(0001) face of beta-Si<sub>3</sub>N<sub>4</sub> bearing 6.0 NH<sub>2</sub> and 6.0 NH species per square nanometre, surface N atom (bonded to 2 H and Si, and to Ti of the adsorbate; donating an H bond to N; level with the adsorbate-free surface's top heavy atom) beside intact adsorbed Ti(OMe)4, coverage 0.67 per nm² by r2SCAN ΔSCF on r2SCAN+rVV10 geometries (remark: its lab check passed, but had no case like this) -> core-level N 1s binding energy (from the vacuum level of the adsorbate-free surface, calibrated to one measured line) 402.34 eV, core-level N 1s binding-energy shift (relative to the substrate's own line) 1.92 eV, initial-state part of the N 1s shift (relative to the substrate's own line) 1.24 eV, final-state (screening) part of the N 1s shift (relative to the substrate's own line) 0.68 eV